First-principles data

- vacancy-compensated, anion-doped Pca2₁ Hf₀.₅Zr₀.₅O₂ with N on 3.12% of anion sites and 1.56% of O sites empty, epitaxial constraint: polar phase (111), biaxial strain 0%, orientation of lowest energy for this phase, 1 SQS, Hf₁₆Zr₁₆O₆₁N₂: GGA-PBEsol (remark: not checked against measurements) calculated band gap (counting any defect levels) 3.30 eV
- Hf₀.₅Zr₀.₅O₂ in the antipolar Pbca structure with a cation-site Ti doping level of 12.5%, epitaxial constraint: polar phase (111), biaxial strain 0%, orientation of lowest energy for this phase, 1 SQS, Hf₁₄Zr₁₄Ti₄O₆₄: r²SCAN (remark: not checked against measurements) calculated band gap (counting any defect levels) 3.28 eV
- antipolar Pbca-HfO₂ with 6.25% of the host cations replaced by lanthanum and 6.25% by tantalum, epitaxial constraint: polar phase (001), biaxial strain 0%, orientation of lowest energy for this phase, 1 SQS, Hf₂₈La₂Ta₂O₆₄: GGA-PBEsol (remark: not checked against measurements) calculated band gap (counting any defect levels) 3.60 eV
- Ge-doped orthorhombic Pbcn Hf₀.₇₅Zr₀.₂₅O₂ with 6.25% of cation sites doped, zero external stress, random alloy modelled by one Hf₂₃Zr₇Ge₂O₆₄ SQS: HSE06 on r2SCAN+rVV10 geometries (remark: not checked against measurements) calculated band gap (counting any defect levels) 5.88 eV